DFT results

a free-standing (101) film of 8 cation layers cut from polar orthorhombic (Pca21) HfO2, polar axis c, with 1 × (O replaced by 2 Cl) on each face per 36 Å² cell | r²SCAN+rVV10 (remark: not checked against measurements) | relative energy of the parent bulk polymorph, referenced to bulk monoclinic P21/c 44.8 meV per cation
NH2/NH-terminated β-Si3N4(0001) (6.0 NH2 nm⁻², 6.0 NH nm⁻²), band of the Si-N stretch of NH2 bonded to Si (mixed with the motion of the slab's own bonds; rock of NH2 bonded to Si; 5 modes per cell) at the reacting site after the step N-H* + HfI4 → N-HfI3* + HI, computational cell 1.5 nm² in area | PBEsol (remark: not checked against measurements; the product may have lower forms; rough, from few k-points) | infrared intensity per cell, sum of the two in-plane polarizations 430 km/mol
La_Ti in an amorphous-Al2O3 stack between TiN(001) electrodes carrying 5.2×10¹⁴ additional O per cm², distance to the outermost electrode plane 1.4 Å, interface 1, neighbours: 5 N, 1 O, sheet density 8.6×10¹³ cm⁻² | r²SCAN (remark: one site in one model; the defect moves or rebonds away from this site) | nearest-neighbor distance of the La atom, to O 2.280 Å | Bader charge on La 2.10 e
coherently strained Al0.25Ga0.75N on GaN(0001), Ga atom (bonded to 3 N at 1.96 to 2.00 Å; 1.9 Å from the defect's centre; 0.9 Å into the Al0.25Ga0.75N from the interface at the N face (000-1) of GaN) at an N vacancy (charge 0; spin moment 1 μB; 1.6 Å into the Al0.25Ga0.75N from the interface at the N face (000-1) of GaN) in a stack | HSE06 (remark: one small model of the interface; the alloy is an ordered stand-in) | IAO partial charge on Ga in the ground state 0.60 e
intermediate complex in the gas-phase insertion reaction of MoBr4 with SiF2 forming Mo(SiBrF2)Br3, S = 1, with both the original and the newly formed bonds | ωB97X-D3(BJ) | r(Mo–Br) of the scissile bond 2.56 Å | Mayer bond order (MBO) of the Mo–Br bond cleaved during the reaction 0.70 | distance between the Mo and Si atoms that become bonded in the reaction 2.41 Å | Mayer bond order of the new Mo–Si bond made by the reaction 0.94 | distance between the Si and Br atoms that become bonded in the reaction 2.39 Å | Mayer bond order of the new Si–Br bond made by the reaction 0.71
step CH3OH* → CH3O* + H* on TMM-precovered Ru(10-15) (2.2 TMM/nm²), 1.35 nm² cell, tmm: trimethylenemethane | harmonic transition-state theory on r²SCAN+rVV10//rev-vdW-DF2 (remark: the same calculation in rev-vdW-DF2 missed its lab check on clean surfaces' barriers; the layer rearranges into a lower form than its reference; the layer has a lower arrangement that the search missed; counts from the reactant's rearranged layer; the top may be too high, as its layer is in a higher form than the reactant's; the search may have missed a lower arrangement of the layer) | log₁₀ of the forward rate constant kf (s⁻¹) at 200 °C 8.7 | log₁₀ of the forward rate constant kf (s⁻¹) at 300 °C 9.4 | log₁₀ of the forward rate constant kf (s⁻¹) at 400 °C 9.9 | log10(k_rev/s⁻¹) at 300 °C, per site at unit coverages 0.3
fluorinated β-phase Ga2O3(010) with 11.6 F per square nanometre, ligand transfer F* + GaCl3 → Cl* + GaFCl2, which hands Cl to a top Ga atom (originally bonded to 3 F and 2 O), periodic surface cell, 1.37 nm² in area | r²SCAN+rVV10 (remark: not checked against measurements; the ligand ends on another atom; the surface is metastable, as it has a lower form) | reaction energy from the most strongly bound state found to the separated products 2.18 eV
Pt2Al3 (P-3m1), free-standing 2.99 nm thick (10-10) film, 25 atomic layers, both faces Al-terminated, 300 K, current along [1-210] | r²SCAN (remark: not checked against measurements) | width-normalized ballistic conductance 16.2 G₀/nm | ballistic conductance per unit cross-sectional area 0.420 ×10¹⁵ S/m² | ballistic conductance per area normalized to the bulk value 0.867 | conductivity ratio σ/σ_bulk assuming equal, constant relaxation times 0.786
clean amorphous Al2O3 surface, N atom (bonded to 2 H and C, and to Al of the surface) of intact adsorbed aniline, 0.90 nm⁻² coverage | HSE06 ΔSCF on r²SCAN+rVV10 geometries (remark: one small patch, and a learned potential made the glass) | BE(N 1s) relative to E_vac of the surface prior to adsorption (single-line experimental calibration) 407.29 eV
zinc oxide, Ru incorporated on the Zn sublattice, M_tot = 0 μ_B at q = +2, M_tot = 1 μ_B at q = +1, metastable state at q = +1 | r²SCAN | mass-weighted lattice relaxation ΔQ between the +2 and +1 charge states 2.80 amu^½ Å | maximum displacement of any atom between the q = +2 and q = +1 geometries 0.23 Å
PtF6* scission to PtF5* + F* on Si-terminated PtSi (011) (axis convention b < a < c) precovered by 2.5 H nm⁻², slab area 1.58 × 10⁻¹⁴ cm² per cell | RPBE//rev-vdW-DF2 (remark: it may split as it lands; further bonds break past the saddle) | activation energy from the adsorbed reactant 0.04 eV
oxygen vacancy (V_O) close to the interface between amorphous Y2O3 and amorphous SiO2, layer: amorphous SiO2, distance from interface 1: 1.3 Å, bonded atoms: 2 Si + 1 Y | HSE06 (remark: one site in one model; includes a wider rearrangement of the stack; not converged with the cell's size; this method missed its lab check; includes rebonding) | 1D configuration coordinate offset ΔQ, charge states +2/0 20.0 amu^½ Å